DFT results

wurtzite GaN, Ge–vacancy defect pair (Ge(Ga)–V(Ga)), charge 0, spin 1, about C1 symmetry, nucleus: Ga with 4 N at 1.92 to 1.95 Å, 1.92 Å from the atom with the most spin, the higher in isotropic coupling's size of 2 such
functional: HSE06
remark: the isotropic part lacks core polarization
smallest-magnitude principal value of the ⁶⁹Ga hyperfine tensor: -50.8 MHz
intermediate-magnitude principal value of the ⁶⁹Ga hyperfine tensor: -51.9 MHz
⁶⁹Ga A-tensor eigenvalue of largest magnitude: -53.1 MHz

monoclinic Ga2O3, N dopant on an O site (N(O)), charge 0, spin 1/2, on the O site with 3 Ga at a mean 1.87 Å, about Cs symmetry, nucleus: Ga with 4 O at 1.83 to 1.86 Å, 3.39 Å from the atom with the most spin, mean of 2 alike
functional: HSE06
remark: the isotropic part lacks core polarization
smallest-magnitude principal value of the ⁶⁹Ga hyperfine tensor: -5.45 MHz
intermediate-magnitude principal value of the ⁶⁹Ga hyperfine tensor: -6.60 MHz
⁶⁹Ga A-tensor eigenvalue of largest magnitude: -6.65 MHz